Simulation summary

r2SCAN meta-GGA predicts that Y6NbSe12 [R-3] (-3% equibiaxial strain in (0001)) has a (0001) out-of-plane strain of 3.318 %. r2SCAN+rVV10 gives NbS2 [R-3m] (+4.5% uniaxial strain along [1-100]) an average DOS within approximately ±0.2 eV of the Fermi level of 0.621 states/eV per atom and a mean Fermi velocity ⟨vF⟩ of 4.341 10⁵ m/s. rVV10 predicts that MnO3Cl [Cmc21] (under 4 GPa pressure) has a V/N of 14 Å³ per atom. vdW-DF-cx predicts that Hf2Ni2Zn3 [C2/m] (remark: doubtful: it includes the strain energy of another functional's geometry) has an enthalpy of formation of -0.4 eV/atom. HSE06+D3(BJ) predicts that Hf2ZrNbS8 [P3m1] (remark: doubtful: the run may have ended in a false, metastable or unconverged electronic or spin state) has an average DOS within approximately ±0.4 eV of the Fermi level of 0.149 states/eV per atom. HSE06 hybrid DFT predicts that FeSbTe [P21/c] has a V/N of 20 Å³ per atom. DFT (PBEsol) gives La2Ni3MnSi4 [P-4m2] an elastic stiffness constant C13 of 87.77 GPa, an elastic stiffness constant C33 of 176.2 GPa, an elastic stiffness constant C44 of 91.64 GPa, a largest on-site spin moment of 2.319 μ_B, a Hill-averaged Poisson ratio of 0.262 and an isotropic aggregate VP of 5.606 km/s. AM05 predicts that GaLuO3 [P2/m] (remark: doubtful: it includes the strain energy of another functional's geometry) has an enthalpy of formation of -2.4 eV/atom. DFT (PBEsol) predicts that Rh6CoPt [Cmmm] has a V/N of 13 Å³ per atom. rVV10 predicts that C14H14N4O6 [P-1] (-2.4% uniaxial deformation along [010]) (remark: doubtful) has an effective mass of electrons of 4.03 m_e. r2SCAN+D3(BJ) gives C2N4O4S3 [C2/c] an effective mass of electrons of 3.04 m_e. WC predicts that Fe2Co [P-3m1] ((0001) in-plane biaxial strain of +2.4%, no out-of-plane cell relaxation) has a mL (most magnetic element) of 0.071 μ_B.